First-principles data

orthorhombic ordered Ta$_{0.5}$Nb$_{0.5}$Ga$_3$ in Cmmm, orthorhombic ((1,1) superlattice) was studied in DFT (PBE), where its energy of formation equals -0.23 eV per atom.
Within SevenNet-l3i5 (machine-learned potential), trigonal Cu$_2$ScGaO$_4$ in P$\bar{3}$m1, trigonal ((1,1) superlattice) is found to have an energy of formation of -1.83 eV per atom.
orthorhombic CuRuRhNiAl$_4$ in Pmm2, orthorhombic ((1,1) superlattice) was studied in r2SCAN meta-GGA, where its energy of formation equals -0.73 eV per atom.
CaLaPbSn5 in Pmm2 (3 + 3 superlattice) was studied in DFT (PBEsol), where its energy of formation equals -0.53 eV per atom.
Within DFT (PBEsol), Al3PAsSb in P3m1 is found to have an energy of formation of -0.32 eV per atom.
Within PET-OMAD-S (machine-learned potential), trigonal ordered Cd$_{0.5}$Zn$_{0.5}$Te in P3m1, trigonal is found to have an energy of formation of -0.37 eV per atom.
monoclinic YNbO$_4$ in P2/c, monoclinic was studied in MACE-MPA-0 (machine-learned potential), where its energy of formation equals -3.27 eV per atom.
Within DFT-LDA, a sheet of CoI2 (remark: doubtful: it includes the strain energy of another functional's geometry) is found to have an energy of formation of -0.30 eV per atom.
CdI2-type NiTe$_2$ was studied in AM05, where its energy of formation equals -0.12 eV per atom. In experiments on it, the formation enthalpy is -21 kcal/mol (298 K).
A sheet of VS2 was studied in PET-OMat-S (machine-learned potential) (remark: doubtful: it includes the strain energy of another functional's geometry), where its energy of formation equals -0.89 eV per atom.
Within PET-OMAD-S (machine-learned potential), trigonal Ag$_2$Cu$_4$SnAu in P3m1, trigonal ((2,2) superlattice) is found to have an energy of formation of 0.17 eV per atom.
trigonal ordered Ba$_{0.5}$Sr$_{0.5}$PtP in P$\bar{3}$m1, trigonal was studied in DFT (PBEsol), where its energy of formation equals -1.07 eV per atom.